{"compound": "LaRh6Sb4", "space_group": "#187", "method": "r2SCAN", "mean atomic volume [Å^3/atom]": 18.4}